{"compound": "OH-terminated amorphous SiO2 (4.1 OH nm⁻²)", "system": "SiH2I2 adsorbed, cell footprint 1.45 nm², gas pressure set to 10 Pa", "method": "transition-state theory on r²SCAN+rVV10", "remark": "not checked against measurements; one patch of a glass that a learned potential made; the slab has a lower form", "log10 of the equilibrium fractional coverage by the intact molecule, ignoring reactions (250 °C)": -6.9}